DFT results

* Ni2B [I4/mcm], (001) surface: r2SCAN (remark: on (001), next to Ni) energy barrier for H₂S dissociation from the molecularly adsorbed state (r²SCAN) 0.08 eV, H₂S dissociation TS energy (r2SCAN) -0.51 eV, H₂S dissociated-state energy with the fragments next to each other (r2SCAN meta-GGA) -1.37 eV